When Sc4NbGa3 (space group I4/mmm) is calculated with PBEsol, the volume per atom is 19 A^3/atom.
We ran LDA on HgCaPH (space group P63mc) and found that its volume per atom is 18 A^3/atom.